Formula & Case & Method & Remark & Result \\
\hline
wurtzite Al0.67Sc0.33N with Hf on 4.17% of the cation sites and C on 4.17% of the anion sites & stress-free, one quasi-random Al30Sc16Hf2C2N46 cell, single domain & HSE06 hybrid DFT & not checked against measurements & piezoelectric constant e33 2.88 C/m²; piezoelectric constant e31 -0.75 C/m²; piezoelectric constant e15 -0.19 C/m²; piezoelectric constant e31,f of a clamped film -2.76 C/m² \\
polar orthorhombic (Pca21) ZrO2 with Sc on 3.12% of the cation sites and Ta on 3.12% of the cation sites & stress-free, one quasi-random Zr30ScTaO64 cell, single domain, axis 1 the long one and 3 along the polarization as counted from fluorite & DFT-LDA & not checked against measurements & piezoelectric constant e33 -1.75 C/m²; piezoelectric constant e31 -1.26 C/m²; piezoelectric constant e32 -1.71 C/m²; piezoelectric constant e15 -0.20 C/m²; piezoelectric constant e24 0.77 C/m² \\